{"compound": "SnBiSe", "space_group": "P3m1, trigonal", "method": "rVV10", "elastic stiffness c44 [GPa]": 20.02, "Poisson's ratio ν_H in the Hill approximation": 0.276}
{"compound": "CsHgInCl6", "space_group": "P312, trigonal", "method": "PET-OMat-S (machine-learned potential)", "elastic stiffness c44 [GPa]": 4.84, "Poisson's ratio ν_H in the Hill approximation": 0.362, "longitudinal wave velocity of the polycrystalline aggregate [km/s]": 2.359, "shear sound speed (polycrystalline) [km/s]": 1.098, "Debye temperature from elastic constants [K]": 111.7}
{"compound": "Al2BP2As", "space_group": "P3m1, trigonal", "method": "PET-MAD-S 1.6 (machine-learned potential)", "elastic stiffness c44 [GPa]": 54.10, "Poisson's ratio ν_H in the Hill approximation": 0.234, "empirically predicted hardness H_V [GPa]": 9.099, "longitudinal wave velocity of the polycrystalline aggregate [km/s]": 7.551, "shear sound speed (polycrystalline) [km/s]": 4.447, "Debye temperature from elastic constants [K]": 556.6}
{"compound": "Mg3Y3AgZn2", "space_group": "P-62m, hexagonal", "method": "SevenNet-l3i5 (machine-learned potential)", "remark": "doubtful: it relaxed to a cell whose proportions differ from the given one's by over 8%", "elastic stiffness c44 [GPa]": 30.39, "Poisson's ratio ν_H in the Hill approximation": 0.384, "longitudinal wave velocity of the polycrystalline aggregate [km/s]": 3.995, "shear sound speed (polycrystalline) [km/s]": 1.734, "Debye temperature from elastic constants [K]": 204.5}
{"compound": "Zr3TiRh4", "space_group": "P4/mmm, tetragonal", "method": "PET-OMAD-S (machine-learned potential)", "elastic stiffness c44 [GPa]": 42.12, "Poisson's ratio ν_H in the Hill approximation": 0.402, "longitudinal wave velocity of the polycrystalline aggregate [km/s]": 4.843, "shear sound speed (polycrystalline) [km/s]": 1.965, "Debye temperature from elastic constants [K]": 260.6}
{"compound": "SrPdP", "space_group": "P63/mmc, hexagonal", "method": "PET-MAD-S 1.6 (machine-learned potential)", "elastic stiffness c44 [GPa]": 32.14, "Poisson's ratio ν_H in the Hill approximation": 0.307, "longitudinal wave velocity of the polycrystalline aggregate [km/s]": 4.611, "shear sound speed (polycrystalline) [km/s]": 2.435, "Debye temperature from elastic constants [K]": 289.4}
{"compound": "RhNi3", "space_group": "I4/mmm, tetragonal", "method": "SevenNet-l3i5 (machine-learned potential)", "elastic stiffness c44 [GPa]": 104.5, "Poisson's ratio ν_H in the Hill approximation": 0.348, "longitudinal wave velocity of the polycrystalline aggregate [km/s]": 5.809, "shear sound speed (polycrystalline) [km/s]": 2.807, "Debye temperature from elastic constants [K]": 412.1}
{"compound": "Zr3Te", "space_group": "P4/mmm, tetragonal", "method": "SevenNet-0 (machine-learned potential)", "elastic stiffness c44 [GPa]": 43.94, "Poisson's ratio ν_H in the Hill approximation": 0.341, "longitudinal wave velocity of the polycrystalline aggregate [km/s]": 4.652, "shear sound speed (polycrystalline) [km/s]": 2.286, "Debye temperature from elastic constants [K]": 270.8}
{"compound": "Sc2ZrZn", "space_group": "P4/mmm", "method": "SevenNet-l3i5 (machine-learned potential)", "elastic stiffness c44 [GPa]": 27.99, "Poisson's ratio ν_H in the Hill approximation": 0.339, "longitudinal wave velocity of the polycrystalline aggregate [km/s]": 4.470, "shear sound speed (polycrystalline) [km/s]": 2.207, "Debye temperature from elastic constants [K]": 264.2}
{"compound": "Ba2Au6Ge3", "space_group": "P-62m, hexagonal", "method": "PET-OMAD-S (machine-learned potential)", "elastic stiffness c44 [GPa]": 0.68, "Poisson's ratio ν_H in the Hill approximation": 0.439}
{"compound": "Ta2WCu", "space_group": "P4/mmm, tetragonal", "method": "EAM (force field)", "remark": "doubtful: it relaxed to a cell whose proportions differ from the given one's by over 8%", "elastic stiffness c44 [GPa]": 96.94, "Poisson's ratio ν_H in the Hill approximation": 0.309, "longitudinal wave velocity of the polycrystalline aggregate [km/s]": 4.045, "shear sound speed (polycrystalline) [km/s]": 2.125, "Debye temperature from elastic constants [K]": 281.5}
{"compound": "MgAg2SiSe4", "space_group": "I-42m, tetragonal", "method": "SevenNet-l3i5 (machine-learned potential)", "elastic stiffness c44 [GPa]": 15.63, "Poisson's ratio ν_H in the Hill approximation": 0.379}